Relaxed structures from a DFT study of the reaction O-Co(C5H5)* + H2O2 → O-Co(OOH)* + CpH (co-reactant's ligand exchange; following O-H* + CoCp2 → O-Co(C5H5)* + CpH; the grafted Co is bonded to one O and one OH of the surface) on α-cristobalite SiO2(101) with 4.9 single silanols per nm²

They can include metastable forms and reference structures, such as a clean host or a free molecule. Learned potentials proposed many of the starting structures, and made any amorphous part.

A slab (CoH16O66Si32, net moment 3 μB), relaxed in r2SCAN+rVV10 with the first 40 atoms held:
115
Lattice="12.8567 0 0 -2.0524 12.6918 0 0 0 25" pbc="T T F"
H 7.08 2.814 6
H 3.353 5.987 6
H -0.375 9.16 6
H 8.755 12.333 6
H 1.73 0.184 6.474
H 10.859 3.357 6.474
H 7.132 6.53 6.474
H 3.405 9.703 6.474
O 5.86 1.102 7.332
O 2.133 4.275 7.332
O 11.262 7.448 7.332
O 7.535 10.621 7.332
Si 6.589 2.542 7.355
Si 2.862 5.715 7.355
Si -0.866 8.888 7.355
Si 8.264 12.061 7.355
Si 2.254 0.294 7.843
O 9.266 0.518 7.774
Si 11.383 3.467 7.843
O 5.539 3.691 7.774
Si 7.656 6.64 7.843
O 1.812 6.864 7.774
Si 3.929 9.813 7.843
O 10.942 10.037 7.774
O 0 2.816 7.898
O 9.129 5.989 7.898
O 5.402 9.162 7.898
O 1.675 12.335 7.898
Si 5.232 0.017 8.345
O 2.383 1.84 8.29
Si 1.505 3.19 8.345
O 11.512 5.013 8.29
Si 10.634 6.363 8.345
O 7.785 8.186 8.29
Si 6.907 9.536 8.345
O 4.058 11.358 8.29
O 7.806 2.577 8.414
O 4.078 5.75 8.414
O 0.351 8.923 8.414
O 9.48 12.096 8.414
Si 9.108 1.723 8.848
O 10.409 2.677 8.863
Si 5.376 4.89 8.853
O 6.677 5.848 8.864
Si 1.646 8.065 8.85
O 2.954 9.015 8.866
Si 10.782 11.238 8.854
O -0.774 12.195 8.863
O 5.265 0.651 9.825
O 1.547 3.845 9.817
O 10.654 7.019 9.817
O 6.895 10.138 9.85
O 5.188 4.287 10.34
O 1.41 7.493 10.341
O 8.938 1.155 10.352
O 10.601 10.671 10.354
O 0.127 2.157 11.217
O 9.184 5.371 11.218
Si 4.602 0.392 11.267
Si 0.888 3.584 11.26
Si 9.991 6.776 11.263
Si 6.291 9.921 11.332
O 1.81 11.649 11.266
O 5.466 8.532 11.385
O 3.566 1.583 11.599
O -0.147 4.77 11.603
O 8.989 7.986 11.626
O 5.303 11.159 11.694
Si 9.459 1.405 11.865
Si 5.679 4.49 11.871
Si 1.923 7.66 11.865
Si -1.746 10.875 11.881
O 3.387 7.004 12.016
O 10.915 0.769 12.115
O 7.157 3.883 12.098
O -0.279 10.244 12.098
O 9.576 2.971 12.225
O 5.791 6.057 12.23
O 2.077 9.214 12.287
O -1.614 12.442 12.257
O 5.782 0.463 12.38
Si 12.466 1.128 12.363
O 2.051 3.602 12.385
Si 8.689 4.317 12.35
O 11.159 6.761 12.379
Si 4.907 7.394 12.403
O 7.475 9.955 12.429
Si 1.262 10.617 12.41
Si 3.357 2.716 12.741
Si -0.388 5.892 12.749
Si 5.084 12.365 12.742
O 8.404 0.653 12.838
O 4.642 3.692 12.827
O 0.889 6.882 12.838
Si 8.807 9.101 12.794
O 10.058 10.122 12.844
O -0.176 1.825 13.821
O 8.865 5 13.818
O 5.072 7.865 13.938
O 1.537 11.27 13.856
H 0.724 1.786 14.172
O 3.008 1.979 14.154
H 9.765 5.021 14.172
O -0.746 5.171 14.163
O 8.631 8.411 14.246
O 4.773 11.772 14.249
H 3.311 1.069 14.252
H -0.4 4.284 14.312
H 8.48 7.461 14.277
H 4.371 8.354 14.417
H 5.386 11.145 14.74
Co 3.039 10.903 14.812
H 5.867 9.145 15.377
O 4.017 9.588 15.603
O 5.447 9.926 15.784

A slab (CoH16O66Si32, net moment 3 μB), relaxed in r2SCAN+rVV10 with the first 40 atoms held:
115
Lattice="12.8567 0 0 -2.0524 12.6918 0 0 0 25" pbc="T T F"
H 7.08 2.814 6
H 3.353 5.987 6
H -0.375 9.16 6
H 8.755 12.333 6
H 1.73 0.184 6.474
H 10.859 3.357 6.474
H 7.132 6.53 6.474
H 3.405 9.703 6.474
O 5.86 1.102 7.332
O 2.133 4.275 7.332
O 11.262 7.448 7.332
O 7.535 10.621 7.332
Si 6.589 2.542 7.355
Si 2.862 5.715 7.355
Si -0.866 8.888 7.355
Si 8.264 12.061 7.355
Si 2.254 0.294 7.843
O 9.266 0.518 7.774
Si 11.383 3.467 7.843
O 5.539 3.691 7.774
Si 7.656 6.64 7.843
O 1.812 6.864 7.774
Si 3.929 9.813 7.843
O 10.942 10.037 7.774
O 0 2.816 7.898
O 9.129 5.989 7.898
O 5.402 9.162 7.898
O 1.675 12.335 7.898
Si 5.232 0.017 8.345
O 2.383 1.84 8.29
Si 1.505 3.19 8.345
O 11.512 5.013 8.29
Si 10.634 6.363 8.345
O 7.785 8.186 8.29
Si 6.907 9.536 8.345
O 4.058 11.358 8.29
O 7.806 2.577 8.414
O 4.078 5.75 8.414
O 0.351 8.923 8.414
O 9.48 12.096 8.414
Si 9.109 1.72 8.849
O 10.408 2.677 8.865
Si 5.378 4.895 8.853
O 6.681 5.848 8.863
Si 1.649 8.063 8.852
O 2.952 9.02 8.862
Si 10.778 11.236 8.855
O -0.777 12.193 8.863
O 5.229 0.638 9.845
O 1.519 3.836 9.819
O 10.655 7.008 9.821
O 6.937 10.187 9.819
O 8.93 1.145 10.349
O 1.46 7.456 10.335
O 10.563 10.656 10.345
O 5.201 4.337 10.362
O 9.204 5.347 11.238
O 5.462 8.517 11.202
Si 4.527 0.403 11.281
O 0.096 2.162 11.256
Si 0.856 3.592 11.265
Si 9.987 6.766 11.263
Si 6.263 9.922 11.251
O 1.66 11.708 11.262
O -0.175 4.79 11.6
O 8.963 7.968 11.597
O 5.243 11.131 11.596
O 3.589 1.656 11.67
Si 9.421 1.363 11.877
Si 5.683 4.563 11.892
Si 1.929 7.698 11.868
Si 11.061 10.844 11.878
O 10.884 0.752 12.139
O 3.406 7.09 12.122
O -0.347 10.186 12.09
O 7.147 3.942 12.16
O 2.049 9.265 12.195
O -1.658 12.411 12.247
O 9.519 2.926 12.256
O 5.796 6.128 12.275
O 5.698 0.349 12.431
Si 12.441 1.106 12.385
O 2.029 3.646 12.375
Si 8.701 4.31 12.384
O 11.144 6.785 12.392
Si 4.942 7.497 12.358
O 7.404 9.941 12.393
Si 1.184 10.625 12.405
Si -0.39 5.921 12.744
Si 5.047 12.271 12.716
O 8.348 0.575 12.806
Si 3.344 2.809 12.796
O 0.886 6.909 12.823
Si 8.731 9.085 12.75
O 9.992 10.088 12.835
O 4.647 3.78 12.859
O 8.934 4.987 13.845
O 5.159 8.236 13.801
O -0.187 1.77 13.852
O 1.428 11.218 13.858
H 0.701 1.694 14.226
H 9.836 4.935 14.193
O -0.748 5.214 14.167
H 6.053 8.171 14.165
O 8.368 8.364 14.163
H 4.892 10.58 14.222
O 4.729 11.534 14.171
O 3.008 2.209 14.253
H -0.295 4.396 14.393
H 8.775 7.512 14.355
H 5.96 2.597 14.541
Co 2.759 12.241 14.564
H 3.755 1.871 14.808
O 6.321 1.757 14.865
O 5.129 1.11 15.428
